Simulation summary

| compound | system | theory | work function φ [eV] |
|---|---|---|---|
| V2CO2 | sheet | rSCAN | 6.8 |